A surface Hf atom (bonded to 6 O, and to 2 F of the adsorbate; 1.3 Å below the adsorbate-free surface's top heavy atom) beside reacted XeF2 (split into Xe (with no bond to the surface) and 2 × F (on Hf)) on hydroxylated monoclinic HfO2(001), with 7.6 bridging OH per nm² (coverage 0.95 per nm²) was studied in HSE06 ΔSCF on r2SCAN+rVV10 geometries (remark: its lab check passed, but had no case like this; its calibration, in a metal, may not carry over; other products may be lower; less sure for a transition metal in a compound), where its Hf 4f7/2 core-level binding energy (CLBE, from the surface's pre-adsorption vacuum level, aligned to one measured peak) equals 21.88 eV.